First-principles data

With r2SCAN+U, we obtain for AcFe3(BO3)4 in R32 an energy above hull of 29 meV/atom, a density of 4.97 g/cm³ and a formation energy with spin-orbit coupling of -2.493 eV/atom. Calculations on rhombohedral PuSbCl₆ in R3̄, #148 with r2SCAN+rVV10 yield an energy above hull of 93 meV/atom, a cohesive energy of 3.51 eV/atom, a density of 4.25 g/cm³ and a formation energy with spin-orbit coupling of -1.694 eV/atom. With r2SCAN+U, we obtain for hexagonal ScFeO₃ in P6₃/mmc, #194 a volume of 11.3 Å³ per atom. With r2SCAN+U, we obtain for monoclinic AgMo₂O₁₃P₃ in P2₁/c, #14 an electron mass (along a) of 2.2 m_e and an electron mass (normal to the ab plane) of 42 m_e.